Simulation summary

* monoclinic Y2IrNi (P21/m), (010)-oriented surface, slab thickness = 6.1 Å: HSE06 work function 3.43 eV